With G0W0@ωB97X-D3(BJ)//ωB97X-D3(BJ), we obtain for gaseous Mo(O2CH)2 (name: bis(formato)molybdenum) (remark: not checked against measurements) a BE of occupied level 1 (levels counted from the highest, degeneracies grouped) of 8.7 eV, a BE of occupied level 2 (levels counted from the highest, degeneracies grouped) of 8.8 eV, a BE of occupied level 3 (levels counted from the highest, degeneracies grouped) of 9.3 eV, a BE of occupied level 4 (levels counted from the highest, degeneracies grouped) of 11.7 eV, a BE of occupied level 5 (levels counted from the highest, degeneracies grouped) of 12.0 eV and a BE of occupied level 6 (levels counted from the highest, degeneracies grouped) of 12.3 eV.
Calculations on (Mg, W) co-doped layered hexagonal GaN with 25% Mg and 8.33% W on the cation sites, layers held flat (relaxed lattice parameters and positions (zero stress), one Ga₃₂Mg₁₂W₄N₄₈ SQS, no configurational averaging) with r2SCAN+rVV10 (remark: not checked against measurements) yield a cell parameter a of 3.401 angstrom and a c-axis lattice parameter of 4.558 angstrom.
With HSE, we obtain for a Si dangling bond (backed by one Ge, one O and one Si) near the interface of HfO2/SiO2 on Si0.5Ge0.5(001) strained to Si (0.4 Å into the Si0.5Ge0.5 from interface 4, the lower (001) face of Si0.5Ge0.5 against SiO2, total charge 0, reaction: Si• + H2O → Si-OH + H) (remark: one path at one site in one model; the released atom ends up bonded, not free; not checked against measurements) a TS energy referenced to the separated reactants, neutral dangling bond and gas-phase H₂O of 0.27 eV and a relative energy of the final state (zero: separated neutral dangling bond and H₂O gas molecule) of -1.33 eV.
Calculations on a random distribution of Sb on the W sublattice of cubic W (space group Im-3m) (3.0 defects per 100 lattice sites) with r2SCAN on PBEsol geometries yield a g(EF), electronic density of states per atom at the Fermi level of 0.38 states/(eV atom).
Calculations on an O atom (neighbours Ga at 1.86 Å (which has 4 O), Zn at 2.08 Å (4 O), In at 2.15 Å (6 O), In at 2.42 Å (6 O); 2.62 Å from the defect) at an O vacancy holding one H (charge +1; as H on metal; the missing O was bonded to 1 In and 2 Ga; nearest metals Ga at 1.8 Å, In at 2.3 Å, Zn at 2.8 Å, Zn at 2.8 Å and Zn at 3.1 Å) in In-Ga-Zn oxide (amorphous, 1:2:1 metal atomic ratio) with LAK on r2SCAN geometries (remark: such values missed their lab check; a learned potential made the glass; the sign means little, as η is near 1) yield a ¹⁷O quadrupolar coupling constant C_Q of -2.87 MHz and an electric field gradient asymmetry parameter of 0.91.
With ωB97M-V/SMD//B3LYP-D4, we obtain for the Si–N scission reaction between F⁻ and a water-solvated silicon nitride cluster (Si(NH₂)₂(OH)-NHSiH₃) (4 additional explicit water molecules, 1 M etchant, associative mechanism) (remark: this method missed its lab check; in ωB97M-V/SMD it lies below a neighboring minimum, so is no barrier from that side) a TS3 free energy vs. free reactants (H transfer with Si-N bond rupture, 25 °C) of 53.2 kJ mol⁻¹.
Calculations on Si–O bond cleavage in Si(CH₂CH₂CF₃)(CH₃)₂-OSiH₃ (silylated oxide or low-k film cluster model) by HF₂⁻ in aqueous solution (3 additional explicit water molecules, 1 M etchant, associative mechanism) with PBE0-D3(BJ)/SMD//B3LYP-D4 (remark: this method missed its lab check) yield a free energy of activation ΔG_act (25 °C, max. rise from reactants or any prior minimum) of 93.3 kJ mol⁻¹ and a per-bond log10 TST rate (rate in s⁻¹) for 1 M etchant at T = 25 °C of -3.6.
With r²SCAN, we obtain for an In atom (bonded to 5 O and 1 H; to 6 O without the defect; 2.32 Å from the defect) at an O vacancy holding one H (charge +1; as H on metal; the missing O was bonded to 2 In, 1 Ga and 1 Zn; nearest metals Ga at 1.8 Å, Zn at 2.3 Å, In at 2.6 Å, In at 2.9 Å and In at 3.1 Å) in In-Ga-Zn oxide (amorphous, 3:1:1 metal atomic ratio) (remark: not checked against measurements; a learned potential made the glass; without the cell's charged background, about 0.2 eV higher per unit of positive charge; with the core hole its sign may differ) an initial-state In 1s core-level shift (CLS) from the mean In binding energy in the defect-free film of 0.17 eV and an initial-state contribution to the In 1s binding energy shift, referenced to the same atom with no defect present of 0.48 eV.
Calculations on AlH₂(CH₃O)* splitting into AlH₂* and CH₃O* on the (110) facet of D0₂₃-ZrAl₃, Al-terminated with optB88-vdW//rev-vdW-DF2 (remark: the same calculation in rev-vdW-DF2 missed its lab check) yield an activation energy from the adsorbed reactant of 0.73 eV and an apparent activation energy relative to the gas-phase reactant of -1.75 eV.
With r2SCAN+rVV10, we obtain for the removal of one surface atom as NbF(g) on NbN(100), bare before modification, with each of 1.3 N per nm² replaced by 3 F (0.78 nm^2 surface supercell) (remark: not checked against measurements; an upper bound) an E_rem, lowest value among the sites found, any ligands sourced from the surface of 8.03 eV.
With r²SCAN, we obtain for an O atom (bonded to 3 In and 1 Zn; 2.73 Å from the defect) at an O vacancy holding two H (charge 0; as two H on metals; the missing O was bonded to 1 In and 2 Ga; nearest metals Ga at 2.0 Å, In at 2.1 Å, Ga at 2.5 Å, In at 3.0 Å and Ga at 3.4 Å) in amorphous In-Ga-Zn oxide (In:Ga:Zn = 2:3:1) (remark: not checked against measurements; a learned potential made the glass; with the core hole its sign may differ) an initial-state O 1s core-level shift (CLS) from the mean O binding energy in the defect-free film of 0.19 eV and an initial-state contribution to the O 1s binding energy shift, referenced to the same atom with no defect present of 0.08 eV.
Calculations on a C atom (bonded to H, 2 C and Co; one of 3 alike) of intact adsorbed CoCp2 on bare Mo(110) (coverage 0.89 per nm²) with r2SCAN+rVV10 (remark: partly dissociated, with a bond stretched by over 18%) yield a d(C–H) of 1.08 angstrom, a bonded C–C distance of 1.45 angstrom, a d(C–Co) of 2.03 angstrom and a height along the surface normal, measured from the adsorbate-free slab's topmost heavy atom of 3.0 angstrom.
Calculations on hydrolysis of GeH₂(OH)–SiH₃ (a cluster mimicking SiGe) at the Ge–Si bond promoted by H₃PO₄(aq) (3 more waters included explicitly, 1 mol dm⁻³ etchant, proceeds directly with no adduct) with ωB97M-V/SMD//B3LYP-D4 (remark: this method missed its lab check; ωB97M-V's barriers for Ge and SiGe are far above those from measured etch rates) yield a free energy of activation ΔG_act (25 °C, max. rise from reactants or any prior minimum) of 171.8 kJ mol⁻¹, a per-bond log10 TST rate (rate in s⁻¹) for 1 M etchant at T = 25 °C of -17.3 and a dilute-limit log k at 25 °C (k = second-order Eyring rate constant per bond in M⁻¹ s⁻¹) of -17.3.
Calculations on Mo segregated at the fcc Cu Σ5 (210)[001] symmetric tilt GB (substitutional at Cu site, 3.5 solute atoms/nm²) with r2SCAN + Landauer transport (remark: this method missed its lab check on pure metals' clean boundaries; what a magnetic solute adds depends strongly on the functional; the functionals differ on the solute's moment; may not be converged) yield a segregation-induced change in GB specific resistance of 0.596 fΩ m², a resistance–area product (RA) of 0.737 fΩ m², an average reflection probability R of 46.0 % and a Landauer conductance per unit area of 0.6246 ×10¹⁵ S/m².
With PBE0-D3(BJ)/SMD//B3LYP-D4, we obtain for the aqueous cleavage of the Si-N bond of SiF3-N(CH3)SiH3 (a cluster model of SiCN) by acid hydrolysis with H3O⁺ (3 further explicit waters, etchant at 1 mol/L, associative path) (remark: this method missed its lab check; the change with temperature is unreliable; ωB97M-V's Si-N barriers are far below those from measured etch rates) a per-bond log10 TST rate (rate in s⁻¹) for 1 M etchant at T = 80 °C of 2.3 and a per-bond log10 TST rate (rate in s⁻¹) for 1 M etchant at T = 160 °C of 2.3.
Calculations on chlorine interstitial defect in a-In-Ga-O, In/Ga = 1/1 (averaged across sites, EF at the CBM, relative to half the Cl₂ energy) with HSE06 (relaxed in HSE06) (remark: a learned potential made the glass; not checked against measurements) yield an energy required to form the defect in charge state -1 of -0.49 eV.
Calculations on the cleavage of the Sc–O bond by aqueous HF₂⁻ in the Sc(OH)₂(H₂O)-OSc(OH)₂(H₂O) cluster model of Sc₂O₃ (3 additional explicit waters, etchant concentration 1 mol/L, via initial coordination of the entering group to the metal) with LC-ωPBE-D3(BJ)/SMD//B3LYP-D4 (remark: this method missed its lab check; includes the metal's uptake of water; the metal may hold too few waters; forms with a further bridge, which can be much lower, were left out) yield a Gibbs free energy of association of the separated reactants into the reactant complex at 25 °C of -69.6 kJ mol⁻¹, a Gibbs free energy of the first transition state (Sc-F bond formation) relative to the separated reactants at 25 °C of -37.9 kJ mol⁻¹, a G(TS2) − ΣG(isolated reactants) for the Sc–F bond-forming step at 25 °C of -70.8 kJ mol⁻¹ and a G_rel of the 3rd TS (Sc-O bond-breaking step, T = 25 °C, zero at isolated reactants) of -80.7 kJ mol⁻¹.
Calculations on gaseous RuH(cymene)(PH2) (cymene: p-cymene) with ωB97X-D3(BJ) yield an electric dipole magnitude of 3.28 D.
With r2SCAN+rVV10, we obtain for a free-standing (101) slab of tetragonal (P42/nmc) Hf₀.₅Zr₀.₅O₂ with 5 cation layers (indexed with a = 3.6 Å, b = 3.6 Å, c = 5.2 Å, alternating Hf/Zr layers, coverage of 3 H₂O per 45 Å² surface cell on each side) (remark: not checked against measurements; it may have no barrier to the lower form; sensitive to the arrangement of H; only metastable) a relative change in interlayer spacing from the bulk value for cation layers 4 and 5 (layer 1 at the face with the higher vacuum level) of 2.6 %.
With transition-state theory on r2SCAN+rVV10, we obtain for the reaction Si-O + H2S → Si-SH + H-O of one molecule with one Si-O bond in organosilicate glass (SiCOH) with CH2 as a quarter of its bridges (modelled as Si32C16O48H32) (at one 1.62 Å bond picked for a low product, with the attacked Si bonded to 4 O, and the leaving O to 2 Si at an angle of 131° to the bond) (remark: not checked against measurements; the glass is a bond-switching model; no tunnelling or back reaction) a log₁₀(k0/s⁻¹) at 25 °C, with the zero-point term absorbed into the prefactor k0 of 11.0, a common logarithm of the rate constant in s⁻¹ at T = 400 °C, given a molecule neighboring the bond of -9.7, a log10(r/s⁻¹) for the per-bond rate r at 400 °C and an equilibrium gas pressure of 1 bar of -13.7, a log₁₀(k0/s⁻¹) at 400 °C, with the zero-point term absorbed into the prefactor k0 of 11.2, a common logarithm of the rate constant in s⁻¹ at T = 900 °C, given a molecule neighboring the bond of -0.8 and a log10(r/s⁻¹) for the per-bond rate r at 900 °C and an equilibrium gas pressure of 1 bar of -5.6.
With HSE06 on r2SCAN geometries, we obtain for a Ga atom (bonded to 4 O; 3.38 Å from the defect) at an O vacancy (charge 0; the missing O was bonded to 2 Ga and 1 Zn; nearest metals Zn at 1.5 Å, Ga at 1.6 Å, Ga at 1.8 Å, Ga at 3.1 Å and Ga at 3.3 Å) in amorphous Ga-Zn oxide (Ga:Zn = 2:1) (remark: such values missed their lab check; a learned potential made the glass) a nuclear quadrupole coupling constant C_Q of ⁷¹Ga of 13.4 MHz.
With ωB97M-V/SMD//B3LYP-D4 with no outer waters, we obtain for the anation of aqueous [FeBr(H₂O)₅]²⁺ by Br⁻ yielding [FeBr₂(H₂O)₄]⁺ + H₂O (remark: this method missed its lab check; the method's mean absolute error on like measurements is 9.3 log units) a log10 K_assoc at T = 25 °C of 9.1 and a ΔrG° at 25 °C of -51.7 kJ mol⁻¹.
With r2SCAN ΔSCF on r2SCAN+rVV10 geometries, we obtain for a Si atom (bonded to 3 H and N, and to N of the surface) of intact adsorbed SiH3(NiPr2) on uncovered, distorted (100) face of TaN in its cubic phase (adsorbate coverage of 0.65 per nm²) (remark: not checked against measurements; the thin slab distorts; the surface is metastable, as it has a lower form; the slab is probably too thin, so it may be 0.4 eV off; at best metastable, as a reacted form is lower) a Si 2p3/2 CLS (reference: Si bonded to 3 H and N in SiH₃(NiPr₂) gas, WF of the adsorbate-free surface added) of -1.34 eV, an initial-state part of the Si 2p3/2 shift (relative to Si bonded to 3 H and N in gaseous SiH3(NiPr2), after adding the adsorbate-free surface's work function) of 1.44 eV and a final-state (screening) part of the Si 2p3/2 shift (relative to Si bonded to 3 H and N in gaseous SiH3(NiPr2), after adding the adsorbate-free surface's work function) of -2.78 eV.
With rev-vdW-DF2, we obtain for the band of the antisymmetric C-H stretch of CH3 bonded to Al (4 modes per cell) at the reacting site after the step Hf-O-H* + AlMe3 → Hf-O-AlMe2* + CH4 (earlier: HfCl4 binds at O-H and loses Cl as HCl, then H2O replaces the grafted group's Cl with OH, releasing HCl (three times)) on (101)-oriented alpha-cristobalite SiO₂ with 4.9 Q3 Si-OH surface sites per nm² (supercell cross-section 1.6 nm²) (remark: such values missed their lab check in r2SCAN+rVV10; the product may have lower forms) a harmonic vibrational frequency (intensity-weighted average) of 2991 cm⁻¹.
With HSE, we obtain for polar o-Hf₀.₅Zr₀.₅O₂ co-doped on the cation sublattice with La (3.12%) and P (3.12%) (relaxed lattice parameters and positions (zero stress), one Hf₁₅Zr₁₅LaPO₆₄ SQS, no configurational averaging) (remark: not checked against measurements) a cell parameter a of 5.282 angstrom, a lattice constant b of 5.061 angstrom and a c-axis lattice parameter of 5.110 angstrom.
With r²SCAN, we obtain for an O atom (bonded to 3 In; 2.62 Å from the defect) at an O vacancy holding one H (charge -1; as H on metal; the missing O was bonded to 3 In and 1 Zn; nearest metals In at 1.8 Å, In at 2.2 Å, Zn at 2.2 Å, In at 2.3 Å and Zn at 3.7 Å) in In-Ga-Zn oxide (amorphous, 2:1:2 metal atomic ratio) (remark: not checked against measurements; a learned potential made the glass; it may ionize in a larger cell; metals trap two of the electrons, and in HSE06 such forms are almost never as stable as charge +1; without the cell's charged background, about 0.2 eV higher per unit of positive charge; with the core hole its sign may differ) an initial-state O 1s core-level shift (CLS) from the mean O binding energy in the defect-free film of -0.42 eV and an initial-state contribution to the O 1s binding energy shift, referenced to the same atom with no defect present of 0.17 eV.
Calculations on gaseous Si(NEt2) (name: (diethylamido)silicon) with binary-encounter-Bethe (BEB) theory on G0W0 levels//ωB97X-D3(BJ) (remark: not checked against measurements) yield an electron-impact ionisation rate coefficient for Maxwellian electrons at kT = 2 eV of 1.3e-15 m³/s, an electron-impact ionisation rate coefficient for Maxwellian electrons at kT = 3 eV of 6.9e-15 m³/s, an electron-impact ionisation rate coefficient for Maxwellian electrons at kT = 5 eV of 3.3e-14 m³/s and an electron-impact ionisation rate coefficient for Maxwellian electrons at kT = 10 eV of 1.4e-13 m³/s.
Calculations on Y on Si's site in 4H-SiC (space group P63mc) (on the quasi-cubic site of Si, net spin 1 μB at charge 0 and 0 μB at charge -1) with DD-r2SCAN (remark: from an extrapolated curve; such barriers missed their lab check, and real ones can be far lower) yield a classical hole trapping barrier from configuration-coordinate potential energy curves, defect charge -1 before capture of 0.20 eV.
Calculations on Se(O) in monoclinic HfO₂ (space group P2₁/c) (charge -1, spin 1/2, on the O site with 3 Hf at a mean 2.08 Å, about C1 symmetry, nucleus: Hf with 6 O at 2.13 to 2.25 Å and 1 Se at 2.47 Å, with the most spin) with PBEsol on HSE06 geometries (remark: hardly checked against measurements for such a metal; the orbital term is left out, and may be large; the isotropic part lacks core polarization) yield an isotropic component of the ¹⁷⁷Hf hyperfine tensor of -5.03 MHz and a ¹⁷⁷Hf anisotropic hyperfine parameter b (A∥ = a + 2b) of -5.68 MHz.
With optB88-vdW on rev-vdW-DF2 geometries, we obtain for an ordered monolayer of the aminosilane C14H16F17NSi (O-H* + R-SiMe2(NMe2) → O-SiMe2R* + HNMe2, R = 1H,1H,2H,2H-perfluorodecyl) on hydroxylated α-Al₂O₃(1-102) with 4.1 terminal and 4.1 bridging OH per nm² (coverage 2.05 molecules nm⁻², 1 per surface cell) (remark: not checked against measurements) an energy change per molecule on reaction of the gas with the uncoated surface (negative if energy is released) of -2.09 eV.
With DD-RSH-CAM, we obtain for W(Zn) in cubic Zn₄SeS₃ (space group P-43m) (alloy with an ordered atomic arrangement) a closest tungsten–sulfur distance, charge state 0 of 2.38 angstrom, a W displacement from the ideal lattice site, charge state 0 of 0.40 angstrom, a closest tungsten–sulfur distance, charge state -1 of 2.43 angstrom, a W displacement from the ideal lattice site, charge state -1 of 0.45 angstrom, a closest tungsten–sulfur distance, charge state -2 of 2.42 angstrom and a W displacement from the ideal lattice site, charge state -2 of 0.45 angstrom.
Calculations on the (Mn(Ga) + B(Ga)) complex in wurtzite GaN (space group P6₃mc) (charge +1, C1 symmetry, local vibrational mode: the 2nd highest of 10) with r²SCAN (remark: may lie within the host's longitudinal optical band) yield a harmonic frequency ω of 757 cm⁻¹ and a harmonic local-mode frequency with boron-10 substituted for the defect's boron-11 atom of 771 cm⁻¹.